Simulation summary

crystal; space group; system; functional; remark; result; experiment
RuRh₃ (100) surface; I4/mmm, #139; 7.5 Å slab; PET-OMat-S (machine-learned potential); -; surface energy γ 2.62 J/m²; -
B1 plutonium monotelluride; -; -; hybrid DFT (HSE06); -; computed VBM–CBM gap 0.00 eV; -
LaY2Ni4Zn2; C2/m; (010) surface, 8.2 Å film; DFT (PBEsol); -; density of states N(E) averaged over approximately EF ± 0.2 eV 0.864 states/eV per atom; -
CaZn₂Al₂ (100) surface; I4/mmm, #139; 8.2 Å slab; MS-PBEl; doubtful; density of states N(E) averaged over approximately EF ± 0.2 eV 0.430 states/eV per atom; -
ScCo₄Sn₂Ge₄ (100) surface; I4̄2m, #121; 9.7 Å slab; DFT (PBEsol); -; surface energy γ 1.61 J/m²; -
TiTaMoRu; F4̄3m, #216; Ta-site Bi (BiTa), 1-in-8 replacement; DFT (r2SCAN); -; density of states N(E) averaged over approximately EF ± 0.4 eV 0.721 states/eV per atom; -
ZrNbSn₂S₈; Pm, #6; Sn-site Ga (GaSn) (site 2 of 2), 1-in-8 replacement; r2SCAN+D3(BJ); -; "unit-cell parameter a 6.422 Å; unit-cell parameter b 3.603 Å; length of lattice vector c 11.66 Å; relative change in volume per atom -0.771 %"; -
PtAg₅; P6̄m2, #187; Ag-site Au (AuAg) (site 2 of 3), 1-in-20 replacement; optB88-vdW; doubtful; density of states N(E) averaged over approximately EF ± 0.4 eV 0.350 states/eV per atom; -
Au₃Ag₂In₄; P3m1, #156; neutral In-on-Ag antisite defect (InAg) (10-fold site), 36-atom cell, μi = μi(pure element); hybrid DFT (HSE06); doubtful: it includes the strain energy of another functional's geometry; defect formation energy -0.69 eV; -
Zr2Pt2Ga; C2/c; (100) surface, 17.7 Å film; PET-MAD-S 1.6 (machine-learned potential); -; surface energy γ 1.95 J/m²; -
Pd₂PtSn₂ (100) surface; Cmc2₁, #36; 8.6 Å slab; HISS; -; density of states N(E) averaged over approximately EF ± 0.2 eV 0.368 states/eV per atom; -
Pb₃CdS₂Se₂ (112̄0) surface; R3̄m, #166; 6.2 Å slab; DFT (PBEsol); -; surface energy γ 0.49 J/m²; -
Hf₄Ru₅Sn; P4/mmm, #123; -; DFT (LDA); -; density of states N(E) averaged over approximately EF ± 0.2 eV 0.244 states/eV per atom; -
Cu₄Ga₃AlSe₈; P1, #1; Se-site P (PSe) (site 4 of 8), 1-in-16 replacement; DFT (r2SCAN); -; substitution energy 0.99 eV; -
MgCd₂Zn₅O₈; Pm, #6; -; DFT (LDA); doubtful: it includes the strain energy of another functional's geometry; heat of formation -1.68 eV/atom; -
LaYRhCu (110) surface; F4̄3m, #216; 4.9 Å slab; PBEsol+DMFT; -; "highest long-lived on-site d-electron moment in the paramagnetic (PM) phase 0.000 μB; largest instantaneous d-electron local moment 1.193 μB; quasiparticle mass enhancement 1.013"; -
CdZrF₆ (cadmium hexafluorozirconate); Fm3̄m, #225; (001) facet, 12.7 Å slab; hybrid DFT (HSE06); -; "mean nearest-neighbour distance 2.028 Å; z_max − z_min of the slab's atomic positions 12.48 Å; separation of the closest pair of atoms 1.906 Å"; -
IrAu₂Zn₅ (100) surface; I4/mmm, #139; 6.0 Å slab; DFT (LDA); doubtful: the cells may differ in a second way, such as a distortion that only some of them made, so their differences needn't come from the stated change; vacuum work function 4.26 eV; -
TaNbP₄; P1̄, #2; -; MACE-MPA-0 (machine-learned potential); -; heat of formation -0.66 eV/atom; -
YFe₂GeP; I4mm, #107; -; r2SCAN+SOC; -; density of states N(E) averaged over approximately EF ± 0.4 eV 0.596 states/eV per atom; -
Hf₂Ta₂C₃ (112̄0) surface; R3m, #160; 6.4 Å slab; DFT (PBEsol); -; vacuum work function 3.55 eV; -
TiSnSSe₃; Pm, #6; -; rev-vdW-DF2; -; heat of formation -0.75 eV/atom; -
chalcopyrite ZnSiAs2; I-42d; -; hybrid DFT (HSE06); -; computed VBM–CBM gap 1.82 eV; band gap = 1.7 eV (chalcopyrite, 300 K, direct)
rock-salt indium(III) arsenide; Fm3̄m, #225; In-site Ru (RuIn), 1-in-16 replacement; DFT (PBEsol); doubtful; substitution energy 0.16 eV; -